| formula | symmetry | system | method | remark | result |
|---|---|---|---|---|---|
| amorphous HfO2 capacitor with TiN(001) electrodes | - | Hf atom (bonded to 1 H at 1.99 Å, 5 O at 2.07 to 2.31 Å and 1 N at 2.34 Å; bonded to the added H; 2.4 Å into the amorphous HfO2 from the electrode's outer plane) at interstitial H (1.6 Å into the amorphous HfO2 from the electrode's outer plane) in a stack | PBEsol ΔSCF on r2SCAN geometries | atoms' shifts narrowly missed their lab check; one small model of the interface; the stack has a lower, rebuilt form; includes a wider rearrangement of the stack; atoms move off their sites; without the defect, a final state screened by an electron from the metal, up to 1 eV under the poorly screened one; a final state screened by an electron from the metal, up to 1 eV under the poorly screened one; the frozen core made Hf's shifts 21% too large in test molecules | Hf 4f core-level shift relative to the same atom in the defect-free structure 0.44 eV; contribution of initial-state effects to the hafnium 4f XPS shift compared with the same atom without the defect 0.42 eV; final-state component of the Hf 4f CLS vs. the same atom in the defect-free cell 0.02 eV |
| clean Co(0001) surface | - | band of the symmetric Co-Cl stretch of Cl bonded to three Co (mixed with the motion of the slab's own bonds; one mode per cell) at the reacting site after the step MoO2Cl2 → MoO2Cl* + Cl*, 0.8 nm² cell | rev-vdW-DF2 | such values missed their lab check in r2SCAN+rVV10; the product may have lower forms | ω_harm 304 1/cm |
| Si diffusing along the Rh(111)/TiN(111) CSL interface (N termination) | - | matched at 16:13 surface cells, rotated by 13.9°, TiN strained by -0.4% and -0.4% | GGA-PBEsol | the same calculation in r2SCAN missed its lab check; an idealized interface | Si_Rh–V_Rh pair migration barrier along [-101] 1.65 eV; Si_Rh–V_Rh pair migration barrier along [1-21] 1.65 eV |
| hafnium zirconate | Pc | complex of an O vacancy defect and Hf-site Si (Vac_O–Si_Hf), on the O site with 2 Hf + 1 Zr neighbours at a mean 2.11 Å, net spin 1 μB at charge +1 and 0 μB at charge 0, in a metastable form at charge +1 | HISS | it has rearranged away from the named sites; one charge is never the lowest (negative U); the host also self-traps holes; such barriers missed their lab check, and real ones can be far lower | Eb,p (classical, CC diagram, q = 0 before capture) 0.75 eV; nonradiative hole capture barrier in the Marcus approximation, charge state 0 before capture 0.53 eV |
| perovskite BaTiO3 with 2 K for Ba and 1 O vacancy per 8 formula units | - | lowest arrangement found, stress-free, space group Cm, pseudocubic axes a ≤ b ≤ c | GGA-PBEsol | not checked against measurements | a-axis length 3.956 Å; b 3.956 Å; lattice constant c 4.037 Å; V/Z 63.19 Å3; mean interoctahedral B–X–B bond angle 170.0 degrees; maximum absolute deviation of the lattice angles α, β, γ from 90° 0.2 degrees |
| bond cleavage in N2O* to yield N2* and O* on Rh(111) with an acetylacetonate adlayer of 1.9 ligands nm⁻² | - | 1.57 nm² cell, acac: acetylacetonate | rev-vdW-DF2 | - | N–O distance in the transition state, breaking bond 1.57 Å; magnitude of the TS imaginary frequency with the slab atoms held fixed 477 1/cm; Bader charge on the adsorbate in the transition state (net) -0.82 e; zero-point energy contribution to the forward activation barrier -0.04 eV |
| an O vacancy in amorphous In-Ga oxide (In:Ga = 1:5) | - | 180-atom sample no. 6 | HSE06 + transition-state theory with r2SCAN prefactors | a learned potential made the glass; not checked against measurements; corrected for the glass's own relaxation | log10 D0 (cm²/s), q = +2, 100–400 °C -0.7 |
| Ga-Zn-O in the amorphous phase (Ga:Zn at. ratio 5:1) | - | O atom (bonded to 3 Ga; 3.37 Å from the defect) at an O vacancy (charge 0; the missing O was bonded to 3 Ga; nearest metals Ga at 1.4 Å, Ga at 1.6 Å, Ga at 2.6 Å, Ga at 3.3 Å and Ga at 3.3 Å) | r²SCAN | such values missed their lab check; a learned potential made the glass; includes a lasting rearrangement of the glass | ¹⁷O quadrupole coupling C_Q (eQV_zz/h) 6.60 MHz; electric field gradient asymmetry parameter 0.28 |
| otherwise clean GaN(10-10) at ε∥ = −1.5% | - | reaction H* + H* → H2(g) (recombinative desorption) at two bonded surface atoms (Ga-H and N-H), 1.28 nm² cell | RPBE//r2SCAN+rVV10 | r2SCAN+rVV10 missed its lab check on barriers | activation energy 2.45 eV; energy barrier of the reverse surface reaction, from adsorbed products 0.80 eV |
| monoclinic HfO2 | P21/c | Ca on Hf's site next to N on O's site, charge 0, spin 1/2, on the O site with 3 Hf at a mean 2.08 Å, about C1 symmetry, nucleus: Ca with 6 O at 2.18 to 2.38 Å and 1 N at 2.43 Å, part of the defect, 2.43 Å from the atom with the most spin | PBEsol on HSE06 geometries | the isotropic part lacks core polarization | a_iso for calcium-43 -0.92 MHz; anisotropic ⁴³Ca hyperfine constant b (A∥ = a + 2b) -1.61 MHz |
| H-covered Ge(110) | - | reaction GeH3SiH3(g) + H* → SiH3* + GeH4(g) (exchange with a surface group; the two bonds swap partners) at a surface Ge atom, 1.36 nm² cell | transition-state theory on ωB97M-V//r2SCAN+rVV10 with a CCSD(T) cluster correction | not checked against measurements | decadic logarithm of the rate per available site in 1/s, from the gas phase over the barrier, at 1 Torr and 300 °C -18.3; decadic logarithm of the rate per available site in 1/s, from the gas phase over the barrier, at 1 Torr and 400 °C -15.2; decadic logarithm of the rate per available site in 1/s, from the gas phase over the barrier, at 1 Torr and 500 °C -12.9; log10(k/s⁻¹) from the adsorbed state at 300 °C -9.7; log10(k/s⁻¹) from the adsorbed state at 400 °C -6.4; log10(k/s⁻¹) from the adsorbed state at 500 °C -3.9 |
| diamond cubic elemental silicon | - | complex of Ni at an interstitial site and a substitutional In dopant (Ni_i–In_Si), in its lowest form at each charge | r²SCAN | - | P_min (q = -1, EF at VBM), lowest principal value of the elastic dipole tensor Pij (P > 0 for expansion) 8.3 eV; middle eigenvalue of the elastic dipole tensor, charge state -1, EF at the valence band maximum (positive for lattice expansion) 8.3 eV; P1 in the -1 charge state for EF = Ev (elastic dipole principal values ordered P1 ≥ P2 ≥ P3, positive for dilatation of the crystal) 9.8 eV |
| reaction MoF6(g) + 3/2 H2(g) + NH3(g) → MoN(s) + 6 HF(g) | - | - | rev-vdW-DF2 | this method missed its lab check, putting depositions too far uphill | reaction energy from total electronic energies 1.14 eV; Gibbs free energy of reaction at 200 °C and 1 bar partial pressure of each gas -0.49 eV; Gibbs free energy of reaction at 300 °C and 1 bar partial pressure of each gas -0.84 eV; Gibbs free energy of reaction at 400 °C and 1 bar partial pressure of each gas -1.19 eV |
| LaF3(0001) | - | ligand transfer F* + AlCl(CH3)2 → CH3* + AlFCl(CH3), which hands CH3 to a top La atom (originally bonded to 9 F; already with 2 CH3 in place of as many F), 1.33 nm² cell | rev-vdW-DF2//r2SCAN+rVV10 | r2SCAN+rVV10 missed its lab check on barriers; a higher saddle may lie on the way; the ligand ends on another atom | largest cumulative energy rise from any state to a later one on the reaction and desorption pathway 2.57 eV |
| H-terminated Si0.5Ge0.5(100)-(2×1) with one H per dimer atom | - | etch step (*Ge)(*Si)(*SiH)GeF + HF(g) → (*Si)(*SiH)GeF2 + *GeH (HF breaking the Ge-Ge back bond), at the Ge that starts bonded to F at 1.77, Si at 2.40, Si at 2.47 and Ge at 2.44 Å, whose 2.44 Å bond breaks, 1.22 nm² cell | r2SCAN+rVV10 | its k-points omit Γ, so the gap may be too wide; one random arrangement of the alloy | pre-reaction highest occupied energy level of the slab with respect to vacuum -5.38 eV; LUMO level of the slab before the etch step (E_vac = 0) -3.73 eV |
| H at the Cu(111)/TaN(0001) coincidence interface with N-terminated WC-type TaN | - | one solute atom per 0.66 nm², matched at 4:3 surface cells, rotated by 30°, TaN strained by -0.6% and -0.6% | GGA-PBEsol | not checked against measurements; an idealized interface, with no sites tried inside the TaN | E_seg,min (from a bulk Cu interstitial site, negative if bound) -0.42 eV |